Computed values

crystal & symmetry & system & method & remark & isotropic ¹³C hyperfine coupling a [MHz] & axial ¹³C hyperfine coupling b (A∥ = a + 2b) [MHz] \\
\hline
3C-SiC & F-43m & W on Si's site, 3C polytype, charge 0, spin 1, about Td symmetry, nucleus: C with 4 Si at 1.89 Å, 3.61 Å from the atom with the most spin, mean of 12 alike & r2SCAN on HSE06 geometries & in a test radical the isotropic part was over 25% off the all-electron value & -0.33 & 0.35 \\